Simulation summary

Within r2SCAN, the H–vacancy complex ($\mathrm{H_{i}}$–$\mathrm{V_{O}}$) in monoclinic HfO$_{2}$ (O site, CN = 3 (Hf), d$_{avg}$ = 2.08 Å, M = 0 μB (q = +3), 1 μB (q = +2)) (remark: one charge is never the lowest (negative U); the pair isn't bound at some charges; from an extrapolated curve; such barriers missed their lab check, and real ones can be far lower) is found to have a classical e⁻ capture barrier (CCD curve crossing, q$_{initial}$ = +3) of 0.11 eV.

Within RPBE on r²SCAN+rVV10 geometries, In (single atom) / free-standing pristine 1L 1H-WSe$_{2}$ (remark: not checked against measurements) is found to have a penetration barrier through the sheet from the most stable site of 6.10 eV.

Br in an interstitial position in Ni$_{3}$Al (Pm-3m) (bromine in its most stable position, adjacent to 6 Ni, with off-site displacement of host Ni) was studied in r2SCAN (remark: run without spin, though r2SCAN would give the crystal moments), where its shortest bromine-nickel distance equals 2.08 Å and its Br offset from the closest perfect-lattice Ni position (a vacancy) equals 1.13 Å.

The Si–Bi complex ($\mathrm{Si_{i}}$–$\mathrm{Bi_{Si}}$) in diamond cubic Si (Fd-3m) (total spin moment of 0 μB in the +1 charge state and 1 μB in the 0 charge state, with a metastable structure in the 0 charge state) was studied in HISS (remark: such values missed their lab check), where its vertical PL energy, conduction band electron captured by the defect at q = +1 equals 0.16 eV, its vertical photoionisation energy for electron release from charge state 0 equals 0.31 eV, its vertical emission energy for radiative hole capture at charge state 0 equals 1.11 eV and its vertical photoionization energy for hole emission from charge state +1 equals 1.26 eV.

Within LC-ωPBE, a hollow-site C adatom dangling bond backed by three Si near the SiO$_{2}$/4H-SiC interface on the polar faces (model 3) (0.5 Å into the amorphous SiO2 from interface 1, the Si face, (0001), of 4H-SiC against SiO2, total charge 0, reaction: C• + H2 → C-H + H) (remark: one path at one site in one model; the products have a lower arrangement; the same calculation in HSE06 missed its lab check) is found to have a reverse barrier of 0.61 eV.

an isolated slab with 6 metal-atom layers built from bulk P21/c ZrO$_{2}$ in the (-111) orientation (with 2 H2O taken up on each face, doped with 1 Ge for Zr per 44 Å² cell, dopants in the second cation layer) was studied in r²SCAN+rVV10 (remark: not checked against measurements), where its E$_{sol}$ (from rutile GeO$_{2}$, releasing m-ZrO$_{2}$) equals 1.016 eV per Ge.

Within harmonic transition-state theory on r²SCAN+rVV10//rev-vdW-DF2, the surface reaction Ir(acac)(CO)$_{2}$* -> Ir(acac)(CO)* + CO* on the (211) surface of Ir precovered with 7.7 NH per nm² (1.82 nm² cell, acac: acetylacetonate) (remark: the same calculation in rev-vdW-DF2 missed its lab check on clean surfaces' barriers; the barrier may be far too high, as the path may not begin at the reactant's lowest pose; the surface itself rearranges; the layer rearranges into a higher form than its reference, and a lower one may exist; may be too fast, as any rise to the separated fragments isn't counted) is found to have a base-10 logarithm of the reaction probability per incident gas molecule at 300 °C, if not blocked by the layer of 0.0.

Within PW6B95-D3(BJ)//ωB97X-D3(BJ), the gas-phase abstraction Ti(N(CH3)2)2Cl2 + CH3 → Ti(CH3NCH2)(N(CH3)2)Cl2 + CH4 (remark: the same calculation in ωB97M-V missed its lab check on activation energies) is found to have an enthalpic barrier at 298 K from infinitely separated reactants along the doublet reaction path of 19.9 kJ/mol.

aqueous [Ge(C2O4)3]²⁻ (octahedral, singlet, ligand bound by 6 carboxyl O; ligand, in any protonation state: oxalate) was studied in ωB97M-V/SMD//B3LYP-D4 with 12 explicit outer waters, where its total IAO charge on the outer water molecules equals -0.32 e.

Within DD-r²SCAN, Si on the Hf site in hafnon (HfSiO$_{4}$) (net spin moment: 1 μB for charge -1, 0 μB for charge -2) (remark: such barriers missed their lab check, and real ones can be far lower) is found to have a classical e⁻ capture barrier (CCD curve crossing, q$_{initial}$ = -1) of 0.07 eV and a Marcus barrier height for electron trapping at the defect with charge -1 of 0.04 eV.

substitutional rhenium on an nickel site in a-Ni$_{50}$Ta$_{50}$ (mean of the per-site values) was studied in RPBE on r²SCAN geometries (remark: not checked against measurements; a learned potential made the glass; only 2 sites gave a value), where its E$_{f}$ of the substitutional defect relative to bulk Re and bulk Ni equals 0.60 eV.

the aqueous cleavage of the Si-Si bond of SiH3-SiH3 (a cluster model of silicon) by OH⁻ (2 further explicit waters, etchant at 1 mol/L, associative path) was studied in ωB97M-V/SMD//B3LYP-D4 (remark: this method missed its lab check; the change with temperature is unreliable), where its Gibbs free energy barrier at 80 °C (largest rise from the reactants or any preceding minimum) equals 46.1 kJ/mol and its log10 k (Eyring, per bond, k in s⁻¹, 80 °C, 1 M etchant) equals 6.1.

Within r²SCAN ΔSCF on HSE06+D3(BJ) geometries, an S atom (bonded to 1 S at 2.02 Å and 3 Mo at 2.39 to 2.40 Å; bonded to the added S; 1.4 Å into the monolayer MoS2 from the interface) at S on O's site (charge +2; 0.6 Å into the amorphous Al2O3 from the interface) in a stack of single-layer MoS$_{2}$ with an amorphous Al$_{2}$O$_{3}$ overlayer (remark: atoms' shifts narrowly missed their lab check; one small model of the interface; includes a wider rearrangement of the stack; atoms move off their sites) is found to have a ΔE$_{B}$(S 2p) relative to the mean defect-free monolayer MoS$_{2}$ line of 2.37 eV.

Within HSE06, Hf on In's site next to Zn on In's site in bixbyite In2O3 (Ia-3) (charge +1, spin 1/2, on the In site with 6 O at a mean 2.19 Å and the In site with 6 O at a mean 2.19 Å, about C1 symmetry, nucleus: O with 1 Zn at 2.06 Å and 3 In at 2.24 to 2.34 Å, 2.6 Å from the atom with the most spin) (remark: a lower, rearranged state exists) is found to have a principal component of A(¹⁷O) with the smallest absolute value of 11.8 MHz, a ¹⁷O HFC principal value A$_{ii}$ (second largest in magnitude) of 12.2 MHz, a principal component of A(¹⁷O) with the largest absolute value of -155 MHz and a core-polarization contribution to the ¹⁷O isotropic hyperfine coupling constant of 49.0 MHz.

Within rev-vdW-DF2, adsorbed SiH$_{2}$I$_{2}$ on a CoSi(100) surface terminated by cobalt and silicon and already carrying 2.6 acetylacetonate ligands per square nanometer (1.56 nm² cell, acac: acetylacetonate) (remark: this method missed its lab check on clean surfaces; it may split as it lands; an adsorbate has partly split; an adsorbed state may be short-lived; the clean surface's cell may differ in width) is found to have a weakening of adsorption relative to the clean surface (positive if weaker) of 1.40 eV.

Within ωB97M-V//ωB97X-D3(BJ), gaseous Pt(vtms)(CO) (name: carbonyl(vinyltrimethylsilane)platinum) (remark: not checked against measurements) is found to have an adiabatic electron affinity (AEA) of 0.89 eV.

An O atom (bonded to 2 Ga and 1 Zn at 1.82 to 1.96 Å) in amorphous oxide with a metal composition of In:Ga:Zn = 1:2:1 (no defects, quench #8) was studied in LAK on r²SCAN geometries (remark: such values missed their lab check; a learned potential made the glass), where its ¹⁷O NMR quadrupolar coupling parameter C_Q equals 5.35 MHz.

CH$_{3}$ adsorbed on the mixed aluminum/nickel-terminated (110) face of NiAl already covered with 5.3 Al(CH$_{3}$) species per square nanometer (in-plane cell area 0.94 nm²) was studied in RPBE//rev-vdW-DF2 (remark: the same calculation in rev-vdW-DF2 missed its lab check on clean surfaces), where its binding energy to the surface (negative if bound) equals -0.92 eV and its weakening of adsorption relative to the clean surface (positive if weaker) equals 0.20 eV.

Within r2SCAN, an In atom (bonded to 6 O; 3.17 Å from the defect) at interstitial H (charge -1; as H on metal; nearest metals In at 1.8 Å, Ga at 2.5 Å, Ga at 2.8 Å, Ga at 2.9 Å and Ga at 3.0 Å) in amorphous ternary oxide containing indium and gallium in a mole ratio of 2 to 1 (remark: not checked against measurements; a learned potential made the glass; usually not the lowest form at this charge; includes a lasting rearrangement of the glass; without the cell's charged background, about 0.2 eV higher per unit of positive charge; with the core hole its sign may differ) is found to have an initial-state In 1s binding energy relative to the average for indium in the defect-free film of -0.66 eV and an In 1s binding energy shift without final-state effects, relative to the same atom in the absence of the defect of -0.44 eV.

Within rev-vdW-DF2, Al(CH3CH(CH2)CH3)3 adsorbed on Al/Sc-terminated Al3Sc(111) precovered with 2.0 (MeCp) per nm² (in-plane cell area 2.03 nm²) (remark: this method missed its lab check on clean surfaces; it binds differently on the clean surface) is found to have a weakening of adsorption relative to the clean surface (positive if weaker) of 0.23 eV.

Within PBE0-D3(BJ) on r²SCAN+rVV10 geometries, the reaction Si-H + HCl → Si-Cl + H2 of one molecule with one Si-H bond in hydrogenated amorphous silicon, with 10% H (modelled as H12Si108) (at one 1.5 Å bond picked for a low product, with the attacked Si bonded to 1 H and 3 Si, and the leaving H to 1 Si) (remark: a learned potential made the glass) is found to have a computed zone-centre energy gap of the cell prior to the molecule's arrival of 2.23 eV, a computed band gap E$_{g}$ of the simulation cell (Γ point, pre-reactive complex) of 2.23 eV, a computed Γ-point band gap of the cell at the transition state of 2.15 eV and a computed Γ-point band gap of the product supercell of 2.22 eV.

Within DD-RSH-CAM, a Rh-for-Ga substitution in GaAlSb$_{2}$ (P-4m2) (ordered phase of the alloy) (remark: a lower state may be missing; a charge may not be stable) is found to have a zero-phonon line (ZPL) for electron capture at q = +1 of 0.93 eV.

An N atom (bonded to 1 H at 1.02 Å and 2 Si at 1.72 to 1.74 Å; bonded to the added H; 0.1 Å into the amorphous Si3N4 from the interface) at interstitial H (charge +1; 0.9 Å into the amorphous Si3N4 from the interface) in a stack of Si$_{3}$N$_{4}$/Si(001) interface was studied in HSE06 (remark: one small model of the interface; a bond of the stack has broken), where its ground-state intrinsic atomic orbital charge q$_{IAO}$ of N equals -1.03 e.

Al on Ti's site next to a vacancy of O in tetragonal SrTiO3 (I4/mcm) (charge +2, spin 1/2, on the O site with 4 Sr and 2 Ti at a mean 2.49 Å, about C1 symmetry, nucleus: Sr with 11 O at 2.63 to 2.88 Å, 2.78 Å from the atom with the most spin, mean of 2 alike) was studied in DD-PBE0 on HSE06 geometries (remark: some of the distortion may be the host's own), where its ⁸⁷Sr QCC (eQV_zz/h) equals 16.8 MHz and its local spin population from Voronoi analysis equals 0.001 electrons.